First-principles data

the reaction MoOCl4(g) + SiH2Cl2(g) → MoO(SiHCl2)Cl3(g) + HCl(g) was studied in PBE0-D3(BJ)//ωB97X-D3(BJ) (remark: not checked against measurements), where its reaction enthalpy at 298 K equals 21.0 kJ/mol. Substitutional B on the Ge site in zinc-blende GeSi was studied in HSE06 + a hydrogenic model with r²SCAN's band mass (remark: not checked against measurements), where its transition level above valence band (0/-1) equals 0.03 eV and its transition level below conduction band (0/-1) equals 1.06 eV. Within RPBE, a surface Si vacancy on Si-terminated TiSi(100) (FeB structure) (lowest-energy termination, no surface reconstruction) (remark: the same calculation in r2SCAN missed its lab check on pure metals' adatoms; its lowest form is 2 × Si vacancy plus Si adatom; uses lower magnetic states in which it wasn't relaxed; this ideal face wouldn't be stable in equilibrium) is found to have a migration barrier (across [010]) of 0.96 eV and a saddle-point energy relative to the unreconstructed defect (across [010]) of 0.90 eV. Na at an interstitial site in c-BN (q = +1, no scattering by free electrons or holes) was studied in PBEsol (partly with r²SCAN force constants) + T-matrix and Boltzmann transport (remark: the same calculation in r2SCAN missed its lab check on dopants that give free carriers; the defect's scattering is probably a little low), where its threshold defect concentration (lowering the lattice thermal conductivity at 300 K by 10%) equals 3.1e+18 cm⁻³ and its threshold defect concentration (lowering the lattice thermal conductivity at 300 K by 50%) equals 4.6e+19 cm⁻³. Within r²SCAN+rVV10, MoO2Cl2 adsorbed on a full inhibitor layer of (dimethylamino)trimethylsilane (bound by SiMe3(NMe2) + H* → SiC3H9* + C2H7N; 2.8 per nm²), less one molecule per cell, on amorphous SiO2 with 4.1 OH per nm² (1.45 nm² cell) (remark: not checked against measurements; one patch of a glass that a learned potential made; the slab has a lower form) is found to have a molecular adsorption energy (negative if bound) of -0.51 eV. Within r²SCAN+rVV10+SOC, Ge on W's site in free-standing monolayer 2H-WSe2 (remark: such values missed their lab check) is found to have a transition level above valence band (-1/-2) of 1.53 eV, a transition level below conduction band (-1/-2) of -0.12 eV and a transition level relative to the vacuum level (-1/-2) of -3.56 eV. Within rev-vdW-DF2//r²SCAN+rVV10, the reaction N-H* + SiH2I2 → N-SiHI2* + H2 (first ligand exchange) on β-Si3N4(0001) surface with 6.0 NH2/nm² and 6.0 NH/nm² (calculated in a cell of 1.50 square nanometers) (remark: r2SCAN+rVV10 missed its lab check on barriers) is found to have an activation barrier (from the adsorbed state) of 1.40 eV, a transition-state energy (relative to the separated reactants) of 0.79 eV, a reverse barrier (from the adsorbed products) of 1.88 eV and an overall barrier (largest rise from any state to a later one, desorption included) of 1.40 eV. Within rev-vdW-DF2//r²SCAN+rVV10, the reaction O-H* + SiMe3(NMe2) → O-SiMe3* + HNMe2 (SiMe3(NMe2) = (dimethylamino)trimethylsilane) on hydroxylated hexagonal La2O3(0001) (10.0 OH/nm²) (cell footprint 1.20 nm²) (remark: not checked against measurements; the slab has a lower form; the surface has many forms, and lower ones may exist) is found to have a reaction energy (from the separated reactants to the adsorbed products) of -1.61 eV, a reaction energy (from the separated reactants to the separated products) of -0.99 eV and a desorption energy of the gaseous product of 0.62 eV. Bis(ethylcyclopentadienyl)ruthenium adsorbed on clean Cu(111) (cell footprint 0.88 nm², gas pressure set to 10 Pa) was studied in transition-state theory on rev-vdW-DF2//r²SCAN+rVV10 (remark: this method missed its lab check on desorption), where its log10 of the equilibrium fractional coverage by the intact molecule, ignoring reactions (250 °C) equals -4.6. Within r²SCAN+rVV10, MeSO3H adsorbed on Si(100)-(2×1), with one OH and one H on each dimer, and every OH on the same side of the row (coverage 0.85 per nm², intact) (remark: at best metastable, as a reacted form is lower in r2SCAN+rVV10) is found to have a deformation energy of the surface of 0.21 eV, a deformation energy of the adsorbate of 0.24 eV, an interaction energy of the deformed adsorbate and surface of -1.40 eV and a nonlocal dispersion term of the adsorption energy of -0.24 eV. Within ωB97M-V//ωB97X-D3(BJ), the gas-phase dissociation SnCl(OMe)⁻ → Sn(OMe) + Cl⁻ (remark: not checked against measurements) is found to have a dissociation energy at 0 K of 1.68 eV. an O vacancy in amorphous In-Ga-Zn oxide (In:Ga:Zn = 1:3:6) was studied in HSE06 (remark: a learned potential made the glass; not checked against measurements), where its standard deviation over sites of the lowest single-hop barrier (charge +2, the vacancy moves) equals 0.28 eV.